DFT results

Y8C2BiAs3 (space group Amm2) was studied in r2SCAN, where its mass density equals 5.742 g cm⁻³, its average nearest-neighbor distance equals 2.573 Å, its lattice constant a equals 6.686 Å, its b equals 6.683 Å, its c lattice constant equals 15.13 Å and its As-site bond length averaged over the 9 nearest neighbours equals 3.217 Å.
C₅H₅NO₃ (space group No. 62) (at 4 GPa) was studied in rVV10 (remark: without LO-TO splitting), where its ω_max(Γ) equals 3157 1/cm.